Simulation summary

crystal & case & theory & remark & result \\
\hline
ZrBr* → Zr* + Br* on D0₂₃-ZrAl3(110), Al termination & - & r²SCAN+rVV10//rev-vdW-DF2 & this method puts whole depositions too far uphill & reaction energy (each species adsorbed separately) 0.74 eV \\
bare Ni(111) & ordered monolayer of the phosphonic acid C11H25O3P (R-PO(OH)2 → RPO3H* + ½ H2, R = undecyl), 3.21 molecules per nm², 1 per cell & rev-vdW-DF2 & this kind of calculation missed its lab check; such tilts were far too large & tilt of the tails from the surface normal 57 degrees \\
interstitial O in amorphous In-Zn oxide (In:Zn = 1:3) & at a site where it rests at charge 0 as a peroxide ion, with O bonded to Zn at 2.01 Å, Zn at 2.09 Å, In at 2.21 Å, and O bonded to Zn at 1.97 Å, In at 2.15 Å & DD-PBE0 & a learned potential made the glass; not checked against measurements, and a related check on crystals missed; a single hole may be bound too weakly; one site in one model & effective correlation energy U -1.05 eV \\
4H-SiC & S–P complex (S_C–P_Si), 4H polytype, charge +1, on the Si site with 4 C at 1.88 to 1.89 Å and the C site with 4 Si at 1.88 to 1.90 Å, atom: S with 3 Si at 2.14 to 2.15 Å and 1 P at 2.63 Å, part of the defect & PBEsol ΔSCF on r²SCAN geometries & such values missed their lab check, which had only other elements & core-level S 2p binding-energy shift (relative to S on C's site at charge +2) -1.19 eV \\